Calculated properties

| crystal | theory | remark | reaction barrier referenced to the separately adsorbed reactants [eV] |
|---|---|---|---|
| CCCHO + O → CCCO + OH reaction with all species adsorbed on Ru(101̄5) | RPBE//rev-vdW-DF2 | - | 1.88 |
| CH₃CHC(O)CHCCC + O → CH₂CHC(O)CHCCC + OH reaction with all species adsorbed on Ir(211) | optB88-vdW//rev-vdW-DF2 | the same calculation in rev-vdW-DF2 missed its lab check | 1.97 |
| H₂* + F* → HF* + H* on Mo(321) | r²SCAN+rVV10//rev-vdW-DF2 | the same calculation in rev-vdW-DF2 missed its lab check | 1.50 |
| reaction Rh(Cp)* + H* → Rh* + CpH* on Rh(111) | optB88-vdW//rev-vdW-DF2 | the same calculation in rev-vdW-DF2 missed its lab check; the path may rise further; a lower path, on which other bonds change too, may exist; only an estimate, as no saddle converged | 1.65 |